Relaxed structures from a DFT study of these cases:
- a Ge vacancy with added H near the interface of pseudomorphic Si0.5Ge0.5 on Si(001)
- a Ge vacancy near the interface of pseudomorphic Si0.5Ge0.5 on Si(001)

They can include metastable forms and reference structures, such as a clean host or a free molecule. Learned potentials proposed many of the starting structures, and made any amorphous part.

A periodic cell (Ge59HSi180, charge +1), relaxed in r2SCAN:
240
Lattice="12.174 0 0 0 12.174 0 0 0 33.1968" pbc="T T T"
Ge 7.918 0.592 0.702
Si 11.597 1.816 0.691
Si 3.051 3.021 0.746
Si 6.681 4.267 0.686
Ge 10.35 5.47 0.682
Ge 1.838 6.671 0.729
Si 5.472 7.964 0.7
Ge 9.123 9.161 0.714
Ge 0.636 10.308 0.714
Si 4.276 11.572 0.737
Ge 0.037 0.018 2.124
Si 3.663 1.205 2.125
Ge 7.265 2.452 2.114
Ge 11.007 3.629 2.112
Si 2.424 4.82 2.122
Ge 6.087 6.114 2.066
Ge 9.795 7.319 2.142
Si 1.242 8.497 2.14
Si 4.906 9.764 2.107
Si 8.491 10.96 2.139
Si 1.876 0.608 3.528
Si 5.464 1.79 3.521
Ge 9.138 3.043 3.529
Si 0.639 4.258 3.53
Ge 4.242 5.48 3.505
Ge 7.912 6.736 3.541
Si 11.646 7.881 3.529
Ge 3.077 9.151 3.521
Si 6.694 10.361 3.523
Ge 10.331 11.555 3.517
Ge 1.24 2.427 4.948
Ge 4.883 3.621 4.934
Si 0.041 6.068 4.896
Si 3.678 7.312 4.912
Si 7.304 8.57 4.918
Ge 11.008 9.703 4.919
Si 2.482 10.999 4.922
Si 6.092 12.172 4.908
Ge 9.739 1.212 4.995
Ge 8.514 4.877 4.97
Si 7.867 0.613 6.329
Ge 1.87 6.672 6.305
Ge 5.503 7.903 6.317
Ge 9.143 9.1 6.344
Ge 0.658 10.411 6.35
Si 4.283 11.598 6.293
Si 11.591 1.817 6.375
Si 3.067 3.053 6.352
Si 6.701 4.224 6.351
Ge 10.412 5.478 6.351
Si 7.266 2.412 7.703
Si 11.012 3.628 7.727
Si 2.515 4.862 7.713
Ge 4.874 9.784 7.717
Ge 8.572 11.006 7.747
Si 0.023 0.042 7.79
Ge 3.667 1.224 7.753
Ge 6.13 6.043 7.779
Si 9.745 7.279 7.769
Ge 1.224 8.514 7.754
Si 5.507 1.86 9.146
Ge 9.133 3.004 9.059
Ge 0.691 4.262 9.103
Si 4.276 5.45 9.149
Si 1.823 0.639 9.166
Si 7.982 6.668 9.159
Ge 11.54 7.9 9.201
Ge 3.047 9.174 9.186
Ge 6.727 10.361 9.165
Si 10.409 11.567 9.166
Si 4.876 3.646 10.527
Si 2.41 11.03 10.544
Ge 6.136 0.061 10.58
Ge 9.777 1.23 10.581
Si 1.271 2.465 10.558
Ge 8.611 4.824 10.565
Si 0.066 6.044 10.555
Ge 3.689 7.283 10.567
Ge 7.347 8.476 10.572
Si 10.93 9.758 10.571
Si 3.08 3.069 11.932
Si 1.831 6.708 11.934
Ge 0.553 10.505 11.942
Si 7.981 0.576 12.011
Ge 11.552 2.197 11.998
Ge 6.717 4.196 11.954
Ge 10.606 5.102 12.014
Si 5.512 7.877 11.966
Si 9.178 9.061 11.97
Ge 4.231 11.619 11.954
Si 3.652 1.282 13.348
Si 2.43 4.887 13.301
Ge 9.765 7.114 13.341
Ge 1.189 8.563 13.32
Ge 4.892 9.726 13.328
Si 12.092 0.202 13.371
Si 7.364 2.39 13.379
Ge 6.061 6.051 13.395
Si 8.588 10.904 13.354
H 10.294 3.452 14.222
Ge 1.817 0.637 14.723
Si 0.652 4.304 14.694
Si 10.351 11.587 14.743
Ge 5.493 1.826 14.772
Si 4.2 5.448 14.788
Si 7.914 6.62 14.782
Ge 11.527 7.947 14.777
Ge 3.051 9.091 14.77
Ge 6.736 10.368 14.761
Si 9.039 3.034 14.898
Ge 1.157 2.48 16.142
Ge 12.137 6.054 16.148
Ge 9.676 1.175 16.213
Si 4.838 3.661 16.164
Si 8.448 4.857 16.223
Si 3.63 7.253 16.17
Ge 7.314 8.475 16.165
Si 10.928 9.793 16.16
Ge 2.419 10.956 16.18
Si 6.071 12.164 16.189
Si 3.042 3.062 17.55
Si 5.442 7.883 17.545
Si 7.846 0.574 17.598
Si 11.528 1.826 17.573
Si 6.633 4.262 17.573
Si 10.296 5.449 17.56
Si 1.831 6.675 17.558
Si 9.139 9.141 17.552
Si 0.563 10.346 17.551
Si 4.263 11.566 17.559
Si 3.629 1.216 18.908
Si 7.263 2.43 18.925
Si 10.921 3.644 18.932
Si 2.416 4.861 18.927
Si 6.048 6.084 18.933
Si 9.732 7.303 18.906
Si 1.184 8.512 18.9
Si 4.849 9.722 18.904
Si 8.49 10.933 18.938
Si 12.154 12.172 18.919
Si 1.808 0.602 20.275
Si 5.446 1.826 20.287
Si 9.095 3.035 20.286
Si 0.585 4.252 20.282
Si 4.237 5.474 20.301
Si 7.897 6.695 20.269
Si 11.549 7.899 20.28
Si 3.019 9.12 20.263
Si 6.666 10.322 20.287
Si 10.324 11.562 20.279
Si 9.715 1.21 21.644
Si 1.199 2.426 21.64
Si 8.501 4.87 21.638
Si 12.159 6.079 21.645
Si 3.625 7.305 21.644
Si 7.285 8.507 21.647
Si 10.94 9.733 21.635
Si 2.416 10.947 21.632
Si 6.062 12.162 21.636
Si 4.847 3.646 21.654
Si 7.89 0.598 23
Si 11.546 1.82 23
Si 3.021 3.037 23.007
Si 6.681 4.258 23.005
Si 10.331 5.472 23.001
Si 1.807 6.691 23.008
Si 5.459 7.902 23.005
Si 9.116 9.123 23
Si 0.591 10.341 22.997
Si 4.241 11.554 22.998
Si 3.636 1.209 24.361
Si 7.292 2.428 24.361
Si 10.943 3.648 24.363
Si 2.42 4.865 24.367
Si 6.071 6.08 24.368
Si 9.727 7.299 24.363
Si 1.201 8.52 24.365
Si 4.856 9.732 24.361
Si 8.507 10.949 24.362
Si 12.159 12.169 24.361
Si 1.813 0.605 25.722
Si 5.466 1.819 25.719
Si 9.12 3.035 25.724
Si 0.595 4.26 25.726
Si 4.248 5.469 25.727
Si 7.903 6.689 25.725
Si 11.552 7.91 25.727
Si 3.031 9.125 25.721
Si 6.684 10.339 25.723
Si 10.335 11.56 25.723
Si 9.733 1.213 27.088
Si 1.211 2.435 27.084
Si 4.864 3.643 27.085
Si 8.515 4.861 27.086
Si 12.165 6.086 27.089
Si 3.641 7.299 27.082
Si 7.296 8.515 27.084
Si 10.946 9.738 27.088
Si 2.428 10.955 27.08
Si 6.079 12.168 27.081
Si 7.904 0.603 28.444
Si 11.564 1.823 28.446
Si 3.04 3.041 28.446
Si 6.691 4.25 28.448
Si 10.341 5.472 28.448
Si 1.821 6.695 28.448
Si 5.47 7.902 28.44
Si 9.121 9.128 28.448
Si 0.607 10.348 28.441
Si 4.255 11.562 28.441
Si 0.012 0.001 29.806
Si 3.651 1.215 29.805
Si 7.3 2.425 29.813
Si 10.96 3.648 29.81
Si 2.439 4.87 29.807
Si 6.079 6.077 29.804
Si 9.729 7.3 29.806
Si 1.217 8.528 29.805
Si 4.868 9.732 29.793
Si 8.519 10.958 29.809
Si 1.839 0.603 31.179
Si 5.468 1.825 31.175
Si 9.133 3.033 31.166
Si 0.621 4.251 31.167
Si 4.261 5.476 31.179
Si 7.9 6.692 31.166
Si 11.562 7.915 31.155
Si 3.051 9.13 31.165
Si 6.686 10.346 31.159
Si 10.359 11.569 31.157
Si 9.774 1.218 32.528
Si 1.242 2.433 32.543
Si 4.852 3.646 32.549
Si 8.492 4.853 32.514
Si 0.01 6.09 32.498
Si 3.673 7.317 32.531
Si 7.284 8.521 32.52
Si 10.962 9.744 32.508
Si 2.479 10.955 32.538
Si 6.063 12.163 32.523

A periodic cell (Ge59HSi180, charge +1), relaxed in HSE06:
240
Lattice="12.174 0 0 0 12.174 0 0 0 33.1968" pbc="T T T"
Ge 7.916 0.595 0.688
Si 11.598 1.818 0.676
Si 3.049 3.022 0.734
Si 6.678 4.27 0.671
Ge 10.348 5.473 0.668
Ge 1.837 6.672 0.716
Si 5.469 7.97 0.685
Ge 9.12 9.165 0.701
Ge 0.636 10.309 0.701
Si 4.275 11.575 0.724
Ge 0.036 0.02 2.112
Si 3.661 1.207 2.111
Ge 7.261 2.454 2.102
Ge 11.007 3.63 2.099
Si 2.421 4.819 2.109
Ge 6.085 6.119 2.051
Ge 9.795 7.323 2.13
Si 1.241 8.498 2.128
Si 4.905 9.769 2.092
Si 8.486 10.963 2.128
Si 1.876 0.612 3.516
Si 5.459 1.789 3.508
Ge 9.136 3.046 3.519
Si 0.638 4.26 3.519
Ge 4.239 5.483 3.492
Ge 7.909 6.741 3.53
Si 11.648 7.882 3.519
Ge 3.075 9.157 3.508
Si 6.689 10.365 3.511
Ge 10.328 11.558 3.507
Si 6.086 -0.001 4.895
Ge 1.237 2.429 4.939
Ge 4.881 3.622 4.921
Si 0.042 6.07 4.884
Si 3.677 7.316 4.899
Si 7.3 8.577 4.907
Ge 11.007 9.704 4.91
Si 2.481 11.005 4.912
Ge 9.735 1.215 4.988
Ge 8.511 4.881 4.961
Si 7.857 0.614 6.317
Si 3.066 3.056 6.343
Si 6.696 4.226 6.341
Ge 10.412 5.483 6.342
Ge 1.869 6.677 6.294
Ge 5.5 7.906 6.309
Ge 9.139 9.104 6.336
Ge 0.657 10.419 6.342
Si 4.28 11.603 6.283
Si 11.588 1.818 6.369
Ge 3.664 1.228 7.747
Si 7.255 2.41 7.687
Si 11.011 3.63 7.717
Si 2.521 4.867 7.7
Ge 1.22 8.518 7.746
Ge 4.87 9.789 7.711
Ge 8.569 11.011 7.74
Si 0.019 0.046 7.786
Ge 6.128 6.045 7.772
Si 9.742 7.283 7.761
Ge 9.123 3 9.036
Si 5.503 1.864 9.14
Ge 0.695 4.267 9.087
Si 4.272 5.452 9.145
Si 1.817 0.647 9.162
Si 7.98 6.671 9.152
Ge 11.536 7.905 9.198
Ge 3.041 9.18 9.185
Ge 6.726 10.364 9.163
Si 10.406 11.572 9.163
Si 1.271 2.476 10.549
Si 4.872 3.648 10.522
Ge 8.598 4.818 10.544
Si 0.068 6.043 10.543
Si 2.403 11.039 10.541
Ge 6.137 0.068 10.579
Ge 9.77 1.237 10.572
Ge 3.685 7.285 10.565
Ge 7.346 8.476 10.571
Si 10.923 9.762 10.568
Si 3.079 3.066 11.927
Si 1.817 6.723 11.932
Ge 0.54 10.533 11.94
Si 7.984 0.575 12.015
Ge 11.534 2.244 11.978
Ge 6.713 4.191 11.952
Ge 10.6 5.067 11.975
Si 5.509 7.877 11.967
Si 9.183 9.047 11.973
Ge 4.228 11.624 11.95
Si 3.658 1.288 13.349
Si 2.44 4.897 13.282
Ge 9.772 7.083 13.338
Ge 1.185 8.583 13.319
Ge 4.893 9.731 13.329
Si 12.077 0.239 13.37
Si 7.374 2.39 13.383
Ge 6.059 6.049 13.397
Si 8.595 10.899 13.353
H 10.302 3.468 14.231
Ge 1.819 0.638 14.718
Si 10.35 11.595 14.746
Ge 5.499 1.83 14.777
Si 0.78 4.34 14.813
Si 4.198 5.45 14.802
Si 7.913 6.615 14.789
Ge 11.524 7.955 14.774
Ge 3.052 9.093 14.774
Ge 6.741 10.37 14.764
Si 9.044 3.043 14.906
Ge 9.674 1.178 16.22
Ge 1.177 2.45 16.183
Si 4.843 3.662 16.173
Si 8.447 4.858 16.233
Ge 12.131 6.087 16.182
Si 3.632 7.257 16.18
Ge 7.319 8.476 16.169
Si 10.928 9.801 16.163
Ge 2.419 10.959 16.186
Si 6.074 12.166 16.196
Si 7.844 0.578 17.608
Si 11.52 1.826 17.594
Si 3.061 3.065 17.575
Si 6.634 4.265 17.583
Si 10.288 5.449 17.579
Si 1.843 6.684 17.58
Si 5.446 7.884 17.551
Si 9.142 9.147 17.558
Si 0.562 10.349 17.557
Si 4.266 11.568 17.565
Si 3.637 1.212 18.923
Si 7.263 2.433 18.933
Si 10.923 3.647 18.947
Si 2.421 4.864 18.943
Si 6.051 6.088 18.942
Si 9.733 7.31 18.915
Si 1.186 8.521 18.913
Si 4.851 9.724 18.909
Si 8.492 10.936 18.944
Si 12.154 12.17 18.931
Si 1.81 0.603 20.283
Si 5.451 1.827 20.299
Si 9.094 3.038 20.295
Si 0.587 4.255 20.292
Si 4.242 5.478 20.311
Si 7.898 6.699 20.276
Si 11.551 7.903 20.288
Si 3.023 9.125 20.271
Si 6.668 10.324 20.291
Si 10.323 11.564 20.288
Si 9.716 1.213 21.65
Si 1.201 2.428 21.646
Si 8.502 4.874 21.643
Si 10.941 9.735 21.641
Si 2.419 10.95 21.639
Si 6.066 12.163 21.642
Si 4.85 3.649 21.661
Si 12.161 6.082 21.651
Si 3.627 7.309 21.65
Si 7.286 8.51 21.652
Si 7.892 0.6 23.004
Si 11.547 1.823 23.003
Si 3.023 3.04 23.01
Si 6.682 4.261 23.009
Si 10.332 5.475 23.004
Si 1.809 6.695 23.011
Si 5.461 7.906 23.008
Si 9.117 9.125 23.004
Si 0.593 10.344 23
Si 4.243 11.557 23.003
Si 3.638 1.212 24.362
Si 7.294 2.43 24.362
Si 10.944 3.65 24.363
Si 2.421 4.868 24.367
Si 6.072 6.083 24.369
Si 9.728 7.301 24.364
Si 1.202 8.523 24.366
Si 4.857 9.735 24.363
Si 8.509 10.951 24.364
Si 12.16 12.171 24.361
Si 1.814 0.608 25.72
Si 5.467 1.822 25.718
Si 9.121 3.038 25.722
Si 0.595 4.263 25.724
Si 4.249 5.472 25.726
Si 7.904 6.691 25.724
Si 11.553 7.913 25.726
Si 3.032 9.128 25.72
Si 6.684 10.342 25.721
Si 10.336 11.563 25.722
Si 9.734 1.215 27.084
Si 1.212 2.438 27.08
Si 4.864 3.646 27.081
Si 8.515 4.864 27.082
Si 12.165 6.089 27.085
Si 3.641 7.301 27.078
Si 7.296 8.517 27.081
Si 10.947 9.74 27.084
Si 2.429 10.957 27.075
Si 6.08 12.171 27.077
Si 7.904 0.606 28.438
Si 11.565 1.826 28.44
Si 3.04 3.043 28.439
Si 6.691 4.252 28.442
Si 10.341 5.475 28.442
Si 1.82 6.698 28.442
Si 5.469 7.904 28.433
Si 9.12 9.131 28.442
Si 0.607 10.351 28.434
Si 4.255 11.565 28.434
Si 0.013 0.003 29.798
Si 3.65 1.217 29.796
Si 7.299 2.427 29.805
Si 10.96 3.65 29.801
Si 2.438 4.873 29.799
Si 6.078 6.079 29.796
Si 9.728 7.302 29.797
Si 1.217 8.531 29.796
Si 4.867 9.733 29.783
Si 8.518 10.961 29.801
Si 11.56 7.918 31.142
Si 6.684 10.348 31.147
Si 10.358 11.572 31.145
Si 1.839 0.605 31.169
Si 5.467 1.828 31.165
Si 9.133 3.035 31.155
Si 0.621 4.253 31.156
Si 4.26 5.478 31.169
Si 7.898 6.694 31.155
Si 3.05 9.133 31.153
Si 9.775 1.22 32.514
Si 1.243 2.435 32.53
Si 4.849 3.648 32.537
Si 8.489 4.855 32.5
Si 0.009 6.092 32.482
Si 3.673 7.32 32.518
Si 7.281 8.524 32.507
Si 10.96 9.747 32.494
Si 2.48 10.958 32.525
Si 6.061 12.165 32.509

A periodic cell (Ge59HSi180, net moment 1 μB), relaxed in HSE06:
240
Lattice="12.174 0 0 0 12.174 0 0 0 33.1968" pbc="T T T"
Ge 7.915 0.594 0.69
Si 11.596 1.817 0.678
Si 3.048 3.021 0.734
Si 6.676 4.269 0.672
Ge 10.346 5.472 0.67
Ge 1.835 6.671 0.716
Si 5.467 7.968 0.685
Ge 9.118 9.164 0.703
Ge 0.633 10.309 0.702
Si 4.273 11.574 0.724
Ge 0.033 0.02 2.115
Si 3.658 1.205 2.112
Ge 7.258 2.453 2.104
Ge 11.003 3.629 2.102
Si 2.417 4.817 2.11
Ge 6.081 6.117 2.052
Ge 9.792 7.322 2.133
Si 1.237 8.497 2.13
Si 4.901 9.767 2.092
Si 8.483 10.962 2.13
Si 1.873 0.611 3.52
Si 5.454 1.787 3.509
Ge 9.132 3.045 3.523
Si 0.634 4.258 3.522
Ge 4.234 5.482 3.493
Ge 7.903 6.738 3.533
Si 11.644 7.882 3.522
Ge 3.07 9.157 3.51
Si 6.684 10.361 3.511
Ge 10.324 11.556 3.511
Ge 1.232 2.427 4.943
Ge 4.874 3.62 4.922
Si 0.037 6.068 4.887
Si 3.67 7.316 4.9
Si 7.294 8.573 4.909
Ge 11.002 9.702 4.915
Si 2.475 11.003 4.916
Si 6.078 12.168 4.896
Ge 9.729 1.212 4.992
Ge 8.506 4.88 4.966
Si 7.846 0.608 6.317
Si 3.061 3.054 6.347
Si 6.686 4.224 6.342
Ge 10.408 5.481 6.348
Ge 1.864 6.676 6.299
Ge 5.49 7.906 6.311
Ge 9.133 9.099 6.338
Ge 0.652 10.416 6.349
Si 4.273 11.6 6.289
Si 11.582 1.816 6.374
Si 7.243 2.406 7.683
Si 11.004 3.627 7.722
Si 2.515 4.865 7.704
Ge 4.862 9.785 7.72
Ge 8.56 11.005 7.74
Si 0.012 0.043 7.792
Ge 3.655 1.225 7.754
Ge 6.117 6.045 7.772
Si 9.738 7.282 7.767
Ge 1.213 8.515 7.754
Ge 9.105 2.993 9.028
Si 5.493 1.864 9.146
Ge 0.691 4.266 9.091
Si 7.968 6.668 9.149
Si 1.807 0.651 9.172
Si 4.265 5.45 9.152
Ge 11.533 7.897 9.209
Ge 3.035 9.175 9.197
Ge 6.721 10.36 9.17
Si 10.394 11.565 9.164
Si 4.856 3.645 10.534
Ge 8.586 4.816 10.531
Si 2.393 11.039 10.547
Ge 6.127 0.065 10.584
Ge 9.762 1.231 10.563
Si 1.261 2.479 10.56
Si 0.065 6.035 10.555
Ge 3.674 7.277 10.581
Ge 7.344 8.471 10.577
Si 10.92 9.76 10.574
Si 3.058 3.088 11.946
Ge 6.705 4.193 11.949
Si 7.978 0.57 12.012
Ge 11.497 2.27 11.965
Ge 10.583 5.025 11.955
Si 1.815 6.7 11.957
Si 5.509 7.872 11.974
Si 9.188 9.03 11.982
Ge 0.532 10.542 11.952
Ge 4.219 11.627 11.957
Si 2.419 4.89 13.347
Ge 9.794 7.06 13.344
Ge 1.183 8.581 13.324
Ge 4.89 9.73 13.332
Si 12.068 0.263 13.371
Si 3.641 1.294 13.351
Si 7.361 2.386 13.381
Ge 6.07 6.05 13.41
Si 8.598 10.893 13.352
H 10.289 3.464 14.204
Ge 1.804 0.663 14.733
Si 0.615 4.284 14.712
Si 10.352 11.596 14.745
Ge 5.487 1.834 14.776
Si 4.204 5.453 14.79
Si 7.93 6.614 14.786
Ge 11.539 7.931 14.79
Ge 3.053 9.091 14.779
Ge 6.744 10.37 14.763
Si 9.037 3.041 14.891
Ge 9.684 1.186 16.216
Ge 1.192 2.501 16.182
Si 4.847 3.672 16.178
Si 8.464 4.857 16.233
Ge 0.007 6.056 16.181
Si 3.641 7.254 16.184
Ge 7.329 8.475 16.168
Si 10.937 9.794 16.157
Ge 2.418 10.969 16.178
Si 6.075 12.17 16.192
Si 5.454 7.886 17.548
Si 7.852 0.583 17.602
Si 11.542 1.832 17.579
Si 3.061 3.062 17.574
Si 6.645 4.268 17.577
Si 10.313 5.456 17.563
Si 1.844 6.689 17.582
Si 9.152 9.149 17.556
Si 0.569 10.349 17.556
Si 4.268 11.573 17.562
Si 12.16 0.002 18.923
Si 3.65 1.221 18.923
Si 7.272 2.437 18.93
Si 10.932 3.65 18.937
Si 2.439 4.87 18.943
Si 6.063 6.09 18.94
Si 9.745 7.308 18.909
Si 1.204 8.525 18.914
Si 4.859 9.728 18.905
Si 8.5 10.941 18.939
Si 1.819 0.607 20.276
Si 5.461 1.827 20.299
Si 9.105 3.041 20.289
Si 0.597 4.258 20.283
Si 4.252 5.481 20.31
Si 7.909 6.703 20.272
Si 11.562 7.906 20.282
Si 3.032 9.134 20.273
Si 6.676 10.329 20.287
Si 10.332 11.567 20.283
Si 9.723 1.216 21.646
Si 1.208 2.431 21.639
Si 8.51 4.876 21.639
Si 12.169 6.084 21.645
Si 3.638 7.314 21.648
Si 7.294 8.513 21.648
Si 10.948 9.737 21.637
Si 2.429 10.957 21.639
Si 6.076 12.166 21.642
Si 4.86 3.652 21.66
Si 7.902 0.602 23.003
Si 11.555 1.825 22.999
Si 3.029 3.042 23.006
Si 6.691 4.263 23.007
Si 10.339 5.477 23
Si 1.816 6.698 23.006
Si 5.468 7.91 23.006
Si 9.124 9.128 23.001
Si 0.6 10.347 22.997
Si 4.252 11.563 23.002
Si 12.166 0 24.358
Si 3.645 1.217 24.361
Si 7.301 2.433 24.361
Si 10.95 3.652 24.36
Si 2.427 4.87 24.363
Si 6.079 6.086 24.367
Si 9.734 7.303 24.361
Si 1.207 8.524 24.362
Si 4.864 9.739 24.361
Si 8.516 10.953 24.363
Si 1.819 0.61 25.717
Si 5.473 1.825 25.717
Si 9.127 3.039 25.721
Si 0.601 4.264 25.721
Si 4.254 5.474 25.723
Si 7.909 6.693 25.722
Si 11.558 7.915 25.723
Si 3.037 9.13 25.717
Si 6.69 10.344 25.721
Si 10.342 11.564 25.721
Si 6.084 -0.001 27.076
Si 9.738 1.216 27.083
Si 1.215 2.439 27.078
Si 4.868 3.648 27.08
Si 8.519 4.865 27.081
Si 12.169 6.09 27.083
Si 3.644 7.303 27.076
Si 7.3 8.519 27.08
Si 10.951 9.741 27.083
Si 2.432 10.959 27.073
Si 7.907 0.607 28.437
Si 11.568 1.827 28.439
Si 3.043 3.045 28.438
Si 6.695 4.254 28.441
Si 10.344 5.476 28.441
Si 1.823 6.699 28.441
Si 5.472 7.905 28.432
Si 9.123 9.132 28.442
Si 0.61 10.352 28.434
Si 4.257 11.566 28.433
Si 0.014 0.004 29.797
Si 3.651 1.218 29.796
Si 7.3 2.428 29.805
Si 10.961 3.65 29.801
Si 2.439 4.873 29.798
Si 6.079 6.08 29.796
Si 9.729 7.302 29.797
Si 1.218 8.531 29.796
Si 4.868 9.734 29.783
Si 8.519 10.961 29.8
Si 11.561 7.918 31.143
Si 6.684 10.348 31.147
Si 10.359 11.572 31.145
Si 1.839 0.605 31.169
Si 5.467 1.828 31.165
Si 9.133 3.035 31.156
Si 0.621 4.253 31.156
Si 4.26 5.478 31.169
Si 7.899 6.695 31.155
Si 3.051 9.133 31.153
Si 9.774 1.22 32.516
Si 1.241 2.434 32.531
Si 4.848 3.647 32.537
Si 8.488 4.854 32.501
Si 0.007 6.092 32.483
Si 3.671 7.319 32.518
Si 7.28 8.524 32.507
Si 10.959 9.746 32.495
Si 2.479 10.957 32.526
Si 6.06 12.164 32.51
